First-principles data

- C10H8N2 (P21/c, No. 14), +3% [001] uniaxial strain: HSE06+D3 calculated smallest direct gap 4.221 eV
- HfCuCd (P-62m, No. 189): SevenNet-0 (machine-learned potential) (remark: doubtful: it relaxed to a cell whose proportions differ from the given one's by over 8%) elastic constant C44 33.95 GPa, Poisson's ratio (Hill average) 0.428, longitudinal speed of sound in a polycrystal 3.584 km/s, transverse speed of sound in a polycrystal 1.273 km/s, elastic Debye temperature 164.3 K
- HfZrV6Ge4 (Amm2, No. 38): PET-OMat-S (machine-learned potential) formation energy -0.44 eV per atom
- Ba2CdAs2 (Ibam, No. 72), [001]–[010] shear strain: +1.5%: PBEsol energy relative to the unstrained cell 0.309 meV/atom, shear stress 0.207 GPa
- Co4Ga (I4/m), -1.2% biaxial strain in the (001) plane: PBEsol energy relative to the unstrained cell 2.291 meV/atom, mean in-plane stress, positive in tension -2.924 GPa
- Sr2CaTl2As4 (C2/m): PBEsol formation energy -0.67 eV per atom
- MgSc2Te4 (R-3m, No. 166): r²SCAN+D3(BJ) volume 28.8 Å³ per atom
- Mo2RhCu5 (Amm2): r2SCAN volume 12.9 Å³ per atom